DFT results

When Ag2SeO4 [#70] (same cell size and shape as Ag2SO4) is calculated with DFT (PBEsol), the mean distance to the nearest neighbour is 1.823 Å and the mean distance from the Se site to its 4 nearest neighbours is 1.663 Å.